Calculated properties

With AMSET without the carriers' screening of phonons (r²SCAN's bands fitted to HSE06's, with spin-orbit coupling), we obtain for ordered Mg0.5Zn0.5S (space group Pna21) (temperature: 600, bands: hse06, carriers: holes, doping: 19) a Seebeck coefficient calculated with AMSET at 600 K and a hole concentration of 10¹⁹ cm⁻³ of 500 uV/K, an AMSET power factor S²σ at optimal hole doping at 600 K of 7.9 μW/(cm K²), a maximum p-type power factor along the best axis at 600 K from AMSET of 9.1 μW/(cm K²), a best-to-worst-axis S²σ ratio at 600 K from AMSET, at the hole concentration that maximises the best-axis S²σ of 1.4 and a p-type zT_max at 600 K for an assumed κ_lat of 0.35. Calculations on antiperovskite Ca3SbN (temperature: 600, bands: hse06, carriers: holes, doping: 19) with AMSET without the carriers' screening of phonons (r²SCAN's bands fitted to HSE06's, without spin-orbit coupling) yield a Seebeck coefficient calculated with AMSET at 600 K and a hole concentration of 10¹⁹ cm⁻³ of 309 uV/K, an AMSET power factor S²σ at optimal hole doping at 600 K of 8.8 μW/(cm K²), a maximum p-type power factor along the best axis at 600 K from AMSET of 8.8 μW/(cm K²), a best-to-worst-axis S²σ ratio at 600 K from AMSET, at the hole concentration that maximises the best-axis S²σ of 1.0 and a p-type zT_max at 600 K for an assumed κ_lat of 0.39. With AMSET without the carriers' screening of phonons (r²SCAN's bands fitted to HSE06's, with spin-orbit coupling), we obtain for rhombohedral antimony telluride (space group R-3m) a Seebeck coefficient calculated with AMSET at 600 K and a hole concentration of 10¹⁹ cm⁻³ of 247 uV/K, an intrinsic hole–polar-phonon scattering rate at 600 K of 55.9 per ps and a Fröhlich scattering fraction for holes in the impurity-free crystal at 600 K of 85 %. With AMSET without the carriers' screening of phonons (r²SCAN's bands fitted to HSE06's, with spin-orbit coupling), we obtain for Bi3AsSe3 (space group P21/m) a Seebeck coefficient calculated with AMSET at 600 K and a hole concentration of 10¹⁹ cm⁻³ of 238 uV/K, an intrinsic hole–polar-phonon scattering rate at 600 K of 144.6 per ps, a Fröhlich scattering fraction for holes in the impurity-free crystal at 600 K of 92 % and an electrical conductivity σ computed with AMSET for 10¹⁹ cm⁻³ hole doping at 600 K of 37 S/cm. Calculations on Cu2CdSiSe2S2 (space group Pmn21) (temperature: 600, bands: hse06, carriers: holes, doping: 19) with AMSET without the carriers' screening of phonons (r²SCAN's bands fitted to HSE06's, with spin-orbit coupling) yield a Seebeck coefficient calculated with AMSET at 600 K and a hole concentration of 10¹⁹ cm⁻³ of 477 uV/K, an AMSET power factor S²σ at optimal hole doping at 600 K of 12.3 μW/(cm K²), a maximum p-type power factor along the best axis at 600 K from AMSET of 25.1 μW/(cm K²), a best-to-worst-axis S²σ ratio at 600 K from AMSET, at the hole concentration that maximises the best-axis S²σ of 4.8 and a p-type zT_max at 600 K for an assumed κ_lat of 0.52. Calculations on PbSnS2 (space group P21/m) (temperature: 600, bands: hse06, carriers: holes, doping: 19) with AMSET without the carriers' screening of phonons (r²SCAN's bands fitted to HSE06's, with spin-orbit coupling) yield a Seebeck coefficient calculated with AMSET at 600 K and a hole concentration of 10¹⁹ cm⁻³ of 342 uV/K. Calculations on Cd2SiS4 (space group I-4) (temperature: 600, bands: hse06, carriers: holes, doping: 19) with AMSET without the carriers' screening of phonons (r²SCAN's bands fitted to HSE06's, with spin-orbit coupling) yield a Seebeck coefficient calculated with AMSET at 600 K and a hole concentration of 10¹⁹ cm⁻³ of 460 uV/K, an AMSET power factor S²σ at optimal hole doping at 600 K of 4.3 μW/(cm K²), a maximum p-type power factor along the best axis at 600 K from AMSET of 6.1 μW/(cm K²), a best-to-worst-axis S²σ ratio at 600 K from AMSET, at the hole concentration that maximises the best-axis S²σ of 7.2 and a p-type zT_max at 600 K for an assumed κ_lat of 0.23. With AMSET without the carriers' screening of phonons (r²SCAN's bands fitted to HSE06's, with spin-orbit coupling), we obtain for CuCd2AlS4 (space group I-4) (temperature: 600, bands: hse06, carriers: holes, doping: 19) a Seebeck coefficient calculated with AMSET at 600 K and a hole concentration of 10¹⁹ cm⁻³ of 524 uV/K, an AMSET power factor S²σ at optimal hole doping at 600 K of 10.3 μW/(cm K²), a maximum p-type power factor along the best axis at 600 K from AMSET of 10.6 μW/(cm K²), a best-to-worst-axis S²σ ratio at 600 K from AMSET, at the hole concentration that maximises the best-axis S²σ of 1.1 and a p-type zT_max at 600 K for an assumed κ_lat of 0.47.